Crystal  Space group  Theory  Result
CuNi2AlTe4  I-4  r2SCAN  average volume per atom 25.0 A^3/atom
TaNiGe  Pnma  r2SCAN+rVV10  heat of formation -0.47 eV/atom